First-principles data

compound & functional & nearest-neighbour distance to Rh at the foot of the step [Å] & q$_B$ at the foot of the step [e] & absolute Hirshfeld spin magnetic moment at the base of the step [μB] \\
\hline
a single Sb adatom at a close-packed step of Rh(100) & GGA-PBEsol & 2.66 & 0.44 & 0.00 \\